DFT results

GeSi5N8 (Pm), C substituting for N (site 6 of 8), 1 in 24; r2SCAN+rVV10; computed largest spacing between adjacent energy levels near the Fermi level 2.933 eV; computed energy separation between the highest filled and lowest empty states 1.298 eV
LaNiGa₂(100) surface (Cmmm), t_film = 6.4 Å; GGA-PBE; average nearest-neighbor distance 2.602 Å; height difference between the highest and lowest nuclei in the film 4.493 Å; minimum distance between any two atoms 2.363 Å
ZnSiSb₂ (R3m); GGA-PBE; formation energy 0.09 eV per atom
NbSSe (P6₃mc), 2D form, 2-layer-thick film; LDA (remark: doubtful); work function Φ 6.08 eV
Mg₄AsBr₃Cl₂ (P6̄2m); GGA-PBEsol; bulk elastic modulus 32 GPa
TlInI₂, 2D form; LDA; computed band gap 2.05 eV
PdCu3 (R-3m), Zn substituting for Pd, under -1% of biaxial strain in the (111) plane, 25% Zn; vdW-DF2; N(E) within ~0.4 eV of EF 0.257 states/eV per atom
TiSi2O6 (C222), neutral Ti vacancy, 36-atom cell; LDA; computed largest spacing between adjacent energy levels near the Fermi level 3.089 eV; computed energy separation between the highest filled and lowest empty states 0.301 eV
In₂ScAlO₆ (P6̄m2), neutral vacant Sc site (Va_{Sc}), 40 atoms per supercell; GGA-PBE; total spin moment per cell 3 μ_B; largest on-site spin moment 0.547 μ_B
Ba₂PbZn₃O₆ (C2); GGA-PBE; mean Ba–neighbor distance (4 nearest neighbors) 2.698 Å; mean Pb–neighbor distance (4 nearest neighbors) 2.551 Å
Ti₇CrCN₃ (C2); GGA-PBE; mean atomic volume 12.6 Å^3/atom
Ba₂Sr₃CdO₆ (Pmm2); GGA-PBEsol; CBM effective mass 0.42 m_0
MgZnSe₂ (P3m1); GGA-PBE; a-axis length 4.143 Å; lattice parameter c 6.785 Å; ρ 4.077 g/cm³; average nearest-neighbor distance 2.510 Å; minimum distance between any two atoms 2.482 Å
ZrSiO4 (I41/amd), neutral O vacancy, 36-atom cell, from the pure elements; MACE-MPA-0 (machine-learned potential); energy of formation 5.30 eV
MgCdZn₂O₄(010) surface (Amm2), t_film = 12.0 Å; GGA-PBE; average nearest-neighbor distance 1.968 Å; height difference between the highest and lowest nuclei in the film 10.88 Å; minimum distance between any two atoms 1.907 Å
AlBSb₂ (R3m), neutral vacant Al site (Va_{Al}), supercell size: 28 atoms, reference: pure elements; PET-OMAD-S (machine-learned potential); energy of formation 0.70 eV
TaV₃Zr₄C₄N₄ (P3m1); GGA-PBE (remark: doubtful: it includes the strain energy of another functional's geometry); formation energy referenced to the P3m1 phases of TaZrCN and VZrCN 4.218 meV per atom
HfSn₂Se₆ (C2/m), 2D form, 2-layer-thick film; PET-OMat-S+D3(BJ) (machine-learned potential); energy of cleavage 0.39 J/m^2
NaCl, (001)-oriented slab, with a thickness of about 14 Å; r²SCAN; ionization potential 7.03 eV
HfZr2VSe8 (C2/m), sheet, 2 layers; LDA; total magnetic moment per atom 0.09 μB/atom
PdPt₃ (Pm3̄m); GGA-PBE; mean atomic volume 15.5 Å^3/atom
CdCl₂ (P4̄m2), 2D form, 3-layer-thick film; LDA; CBM depth below vacuum 4.58 eV
TaNbC₂ (R3̄m), vanadium substituting for Nb, 1 in every 7 substituted; r²SCAN; a-axis length 3.153 Å; lattice parameter c 15.45 Å; ⟨dNN⟩ (dopant site, 6-fold coordination) 2.215 Å; volumetric strain based on volume per atom -1.086 %
Ge₆Te₅S, 2D form; GGA-PBE; ionization potential 4.33 eV
PbGe₃Se₄ (I4/mmm); B3LYP (remark: doubtful: it includes the strain energy of another functional's geometry); formation energy referenced to the I4/mmm phases of PbSe and GeSe 9.466 meV per atom
CdHgSSe (R3m), Te substituting for Se (Te_{Se}), 1 in every 7 substituted; r²SCAN; computed energy separation between the highest filled and lowest empty states 0.111 eV
rutile TiO₂(110) surface, t_film = 6.4 Å; PET-MAD-S 1.6+D3(BJ) (machine-learned potential); specific surface energy 0.75 J/m^2 [experimental value: TiO2 (rutile, P42/mnm): mean surface energy 2.2 J/m² (calorimetry)]
2H-WTe₂, 2D form, 2-layer-thick film; SCAN; computed band gap 1.09 eV [experimental value: WTe2 (1T', 6-layer polytype): band gap 0.06 eV (quantum spin Hall monolayer on bilayer graphene/6H-SiC, scanning tunneling spectroscopy)]
BiScSe2Te (R3m), sheet, 3 layers; optB88-vdW; energy of cleavage 0.48 J/m^2
4H-SnS₂ (P6₃mc), As substituting for S (As_{S}) (site 1 of 2), 1 in every 16 substituted; vdW-DF (remark: doubtful); total spin moment per cell 0.375 μ_B; largest on-site spin moment 0.169 μ_B
normal spinel Al₂MgO₄; r2SCANh; computed band gap 6.80 eV
Ga₃Al₂AsSb₄ (Cm), neutral antisite Sb on the Ga sublattice (Sb_{Ga}) (site 3 of 3), 30 atoms per supercell; GGA-PBEsol; average outward displacement of the defect's nearest neighbors 0.256 Å; maximum change in position of a host atom 0.275 Å